DFT results

Formula  Space group  Theory  Correction by AFQMC to the cohesive energy [eV per atom]
CaGeSe<sub>2</sub>  Pm, monoclinic  AFQMC on cohesion (against r2SCAN+rVV10)  -0.23
BrF<sub>5</sub> (bromine pentafluoride)  I4, tetragonal  AFQMC on cohesion (against r2SCAN+rVV10)  -0.24